DFT results

With PBEsol ΔSCF on r2SCAN+rVV10 geometries, we obtain for a surface Ru atom (bonded to 6 Al and 4 Ru, and to 3 C and Ru of the adsorbate; 0.4 Å above the adsorbate-free surface's top heavy atom) beside intact adsorbed Ru(EtCp)2 on bare RuAl(110) (coverage 1.00 per nm²) (remark: its lab check passed, but had no case like this; partly dissociated, with a bond stretched by over 18%; its calibration, in a metal, may not carry over; at best metastable, as a reacted form is lower) a Ru 3d5/2 BE (vs. EF, one-point calibration to experiment) of 279.44 eV. With optB88-vdW//rev-vdW-DF2, we obtain for the reaction OH* → H* + O* on Ni/Si-terminated NiSi(010) (axes b < a < c) (remark: not checked against measurements) a ΔE of reaction with adsorbates at infinite separation of -0.56 eV. Calculations on an N atom (in C12H31N4W; bonded to C and W; N-C 1.45 Å, N-W 1.76 Å) of reacted W(NtBu)2(NMe2)2 (turned into C12H31N4W (with H from the slab, on O)) on (0001)-oriented crystalline SiO₂ (α-quartz) with 9.7 geminal surface hydroxyls per nm² (coverage 0.70 per nm²) with r2SCAN on r2SCAN+rVV10 geometries (remark: other products may be lower) yield a ground-state QTAIM charge of N of -1.18 e, a N Bader charge (core-hole state, incl. hole charge) of -1.08 e and a ΔN_Bader of the adsorbate (core-hole state minus ground state, overestimates charge transfer) of 0.11. Calculations on interstitial osmium in diamond cubic silicon (Fd-3m) (charge 0, spin 1, about Td symmetry, nucleus: Os with 10 Si at 2.45 to 2.72 Å, part of the defect and with the most spin) with HSE (remark: transition-metal guests' couplings missed their lab check; much of the isotropic part may be the PAW potential's error; the PAW potential made test molecules' isotropic parts too large; the orbital term is left out, and may be large; the isotropic part lacks core polarization; in a test radical the isotropic part was over 25% off the all-electron value) yield a smallest-magnitude principal Os-189 HFCC of -159 MHz, an intermediate-magnitude principal value of the ¹⁸⁹Os hyperfine tensor of -159 MHz and a principal ¹⁸⁹Os hyperfine coupling constant of largest magnitude of -159 MHz. Calculations on the reaction cyclo[C(CHCH2)CHCHCHCHCH]* → cyclo[C(CHCH)CHCHCHCHCH]* + H* on Mo(111) with r2SCAN+rVV10//rev-vdW-DF2 (remark: not checked against measurements) yield a ΔE of reaction with adsorbates at infinite separation of -0.07 eV. With LC-ωPBE-D3(BJ)/SMD//B3LYP-D4, we obtain for the scission of the Si-N bond of SiF₃-N(SiH₃)₂ (a Si3N4 model cluster) by OH⁻ in aqueous solution (3 further explicit waters, etchant at 1 mol/L, associative path) (remark: this method missed its lab check; ωB97M-V's Si-N barriers are far below those from measured etch rates) a Gibbs free energy barrier at 25 °C (largest rise from the reactants or any preceding minimum) of 79.2 kJ mol⁻¹ and a log10 of the pseudo-first-order Eyring rate constant per bond in s⁻¹ at 25 °C and 1 mol/L etchant of -1.1. Calculations on the ligand transfer F* + Hhfac → hfac* + HF, which hands hfac to a top Hf atom (originally bonded to 5 F and 3 O) on m-HfO₂(-111) fluorinated to 18.3 F per nm² (1.31 nm² cell) with ωB97M-V//r2SCAN+rVV10 (remark: r2SCAN+rVV10 missed its lab check on barriers; includes a rearrangement after desorption; the barrier may be largely the molecule's release from another site; the starting site has a lower form; the surface is metastable, as it has a lower form) yield an effective barrier including desorption, defined as the largest rise from any state to a later state of 1.18 eV. Calculations on the reaction BHCl2* → BHCl* + Cl* on Rh(111) with RPBE//rev-vdW-DF2 (remark: further bonds break past the saddle) yield an intrinsic activation energy of the surface step, from the adsorbed reactant of 0.15 eV and a transition-state energy relative to the gas-phase reactant of -0.52 eV.